DFT results

DD-PBE0 on HSE06 geometries predicts that a defect pair of a Cl atom occupying a C lattice site and a N atom occupying a C lattice site in 4H-SiC [P63mc, no. 186] (4H polytype, charge -1, spin 1/2, on the hexagonal site of C and the hexagonal site of C, about C1 symmetry, nucleus: N with 3 Si at 1.75 to 1.78 Å, part of the defect, 3.54 Å from the atom with the most spin) has an isotropic part of the nitrogen-14 hyperfine tensor of 1.34 MHz, a nitrogen-14 anisotropic hyperfine parameter (A∥ − a)/2 of 0.08 MHz, a quadrupolar coupling constant CQ for nitrogen-14 of -2.13 MHz and an atomic spin population (Voronoi partitioning) of 0.003 electrons.

PBEsol ΔSCF on r2SCAN geometries predicts that a defect pair of a F atom occupying an O lattice site and an interstitial H atom in α-BeO (charge -2, atom: F with 3 Be at 1.46 to 1.75 Å, part of the defect) (remark: such values missed their lab check, which had only other elements) has a ΔEB(F 1s) relative to F_O (q = +1) of -3.85 eV.

r2SCAN gives Mg diffusion along the Σ11 (113)[1-10] symmetric tilt grain boundary in fcc Al (remark: this method missed its lab check) a substitutional magnesium energy relative to the most stable magnesium state there of 0.00 eV and an E(Mg_Al + V_Al pair) − E(most stable Mg state there) of 0.48 eV.

r2SCAN + T-matrix predicts that a Ga atom occupying a Sn lattice site in rutile SnO2 [P42/mnm, no. 136] (charge +1) (remark: not checked against measurements; the defect's scattering is probably a little low; a charged defect's resonance can depend on the cell's size) has a ν_res, lowest resonant scattering frequency of phonons, sharp or broad, from phase shifts of 4.4 THz.

harmonic transition-state theory on RPBE//rev-vdW-DF2 gives the splitting of adsorbed MoOCl4 into adsorbed MoCl4 and one oxygen adatom on Si-terminated Mo3Si(110) with silicon predeposited at an areal density of 8.9 atoms/nm² (1.35 nm² cell) (remark: the surface itself rearranges; only an estimate, as no saddle converged; may be too fast, as any rise to the separated fragments isn't counted) a log10 of the reactive sticking probability at 300 °C of -5.5.

harmonic transition-state theory on optB88-vdW//rev-vdW-DF2 gives the reaction CH2CHCHCH* + O* → CH2CHCCH* + OH* on Rh(100) (remark: the same calculation in rev-vdW-DF2 missed its lab check on barriers) a log10 of the forward reaction rate per site in s⁻¹ at unit coverages and 200 °C of 0.2, a log10 of the forward reaction rate per site in s⁻¹ at unit coverages and 300 °C of 2.4, a log10 of the forward reaction rate per site in s⁻¹ at unit coverages and 400 °C of 3.9 and a log10(k_rev/s⁻¹) at 300 °C, per site at unit coverages of -0.5.

rev-vdW-DF2 predicts that the reaction Ti(N(CH3)2)3(Cp)* → Ti(N(CH3)2)3* + (Cp)* on Si-terminated C54-TiSi2(111) precovered with 13.2 H per nm² (1.82 nm² cell) (remark: this method missed its lab check on clean surfaces' barriers; the surface itself rearranges; counts from the reactant's rearranged layer; the top may be too high, as its layer is in a higher form than the reactant's; the search may have missed a lower arrangement of the layer; may include a further rebuilding of the surface; it binds differently on the clean surface) has a transition-state destabilisation relative to the clean surface, both energies referenced to the gas (positive = less stable) of 0.89 eV.

r2SCAN on HSE06 geometries gives a defect pair of a B atom occupying a Ga lattice site and antisite Ga on the As sublattice in ZB GaAs (charge -1, spin 1/2, about Cs symmetry, nucleus: Ga with 1 B at 2.12 Å and 3 Ga at 2.43 to 2.54 Å, part of the defect and with the most spin) (remark: the isotropic part lacks core polarization; in a test radical the isotropic part was over 25% off the all-electron value) a ⁶⁹Ga isotropic hyperfine coupling of -58.9 MHz and an axial hyperfine coupling constant b of ⁶⁹Ga (with A∥ = a + 2b) of 68.2 MHz.

r2SCAN+rVV10 predicts that a surface Pt atom (bonded to 9 Pt, and to O of the adsorbate; 0.1 Å above the adsorbate-free surface's top heavy atom; one of 3 alike) beside adsorbed atomic O on clean Pt(111) surface (coverage 0.94 per nm²) has a length of the shortest platinum–platinum bond of 2.71 angstrom, a maximum Pt–Pt bond length of 2.97 angstrom and a bond length between surface Pt and adsorbate O of 2.03 angstrom.

harmonic transition-state theory on rev-vdW-DF2 gives the reaction Ir(cod)(Cp)* → Ir(cod)* + (Cp)* on Ir(211) (cod: 1,5-cyclooctadiene) (remark: this method missed its lab check on barriers; an adsorbate's ring lies on the surface, and has nearly left its metal; the path may rise further; only an estimate, as no saddle converged) a log10 of the forward rate constant in s⁻¹ at 200 °C of -1.7, a log10 of the forward rate constant in s⁻¹ at 300 °C of 0.8 and a log10 of the forward rate constant in s⁻¹ at 400 °C of 2.5.

LAK on r2SCAN geometries predicts that an O atom (bonded to 1 In and 2 Zn at 1.90 to 2.09 Å) in non-crystalline In-Zn oxide of metal composition In:Zn = 1:2 (defect-free, quenched sample 4) (remark: such values missed their lab check; a learned potential made the glass) has a C_Q (e²qQ/h) of ¹⁷O of 4.24 MHz.

PBEsol on rescaled r2SCAN geometries predicts that N trapped at a vacancy of C in NbC [Fm-3m] (remark: not checked against measurements) has a common logarithm of the vacancy content per matrix atom that puts half of the N in N–vacancy complexes at 100 °C of -63.3, a common logarithm of the vacancy content per matrix atom that puts half of the N in N–vacancy complexes at 400 °C of -34.6 and a common logarithm of the vacancy content per matrix atom that puts half of the N in N–vacancy complexes at 800 °C of -21.3.

harmonic transition-state theory on rev-vdW-DF2 predicts that the decomposition of adsorbed Mo(HBr)(NH)Br to adsorbed Mo(NH)Br and HBr over the Mo/N-terminated (001) surface of β-Mo2N (remark: this method missed its lab check on barriers; the program warned about an electronic state) has a log10 of the forward rate constant in s⁻¹ at 200 °C of 5.9, a log10 of the forward rate constant in s⁻¹ at 300 °C of 7.0 and a log10 of the forward rate constant in s⁻¹ at 400 °C of 7.8.

DD-r2SCAN predicts that a defect pair of a Si atom occupying an Al lattice site and a vacancy on the La sublattice in rhombohedral LaAlO3 [R-3c, no. 167] (in its lowest form at each charge) (remark: rough, as the host's stress is far from linear; not checked against measurements) has a defect relaxation volume in charge state -2 at EF = E_VBM of -6.6 Å³, a relaxation volume at charge -2, Fermi level at the bottom of the conduction band of -4.0 Å³, a strain derivative of the defect formation energy, dE_f/dε, for biaxial tension in the (001) plane, q = -2, EF at the VBM of 208 meV/% and a strain coefficient of the formation energy for uniaxial stress along [100], tension positive, charge state q = -2, EF = VBM of 49 meV/%.

HSE06 predicts that a defect pair of an Al atom occupying a Ge lattice site and an Al atom occupying a Ge lattice site in alpha-quartz GeO2 [P3121, no. 152] (charge -1, spin 1/2, about C1 symmetry, nucleus: O with 2 Al at 1.83 to 1.84 Å, with the most spin) has an oxygen-17 hyperfine interaction tensor eigenvalue closest to zero of 84.5 MHz, an intermediate-magnitude principal value of the ¹⁷O hyperfine tensor of 85.0 MHz, a largest-magnitude principal value of the ¹⁷O hyperfine tensor of -310 MHz and a core-polarization contribution to the ¹⁷O isotropic hyperfine coupling constant of 110 MHz.

RPBE-D3//r2SCAN+rVV10 gives ZnEt2 adsorbed on amorphous Ta2O5 with 4.7 OH per nm² (coverage 0.79 per nm², intact) (remark: not checked against measurements; one small patch, and a learned potential made the glass; the surface is metastable, as it has a lower form) a ΔE_ads (negative means binding) of -0.88 eV.